Computed values

[PBEsol] Cd2YSnN in P4/mmm: calculated band gap = 0.00 eV
[TM] Co₂Si in Fm-3m: calculated band gap = 0.00 eV; vs experimental value: Co2Si (Pnma): band gap = 0 eV (metallic, no gap)
[DSH] Cu₄TiTe₄ in I-42m: calculated band gap = 1.82 eV
[LDA] H₂InI₅ in P1: calculated band gap = 2.06 eV